With MS2, we obtain for NbWAl<sub>6</sub> (space group P4/mmm, no. 123) a density of states within about 0.4 eV of the Fermi energy of 0.426 states/eV per atom.

Calculations on a (010)-oriented surface of HfZrNiP (space group P2<sub>1</sub>/m, no. 11) (5.4 Å film) with GGA-PBE yield a theoretical E<sub>g</sub> of 0.00 eV.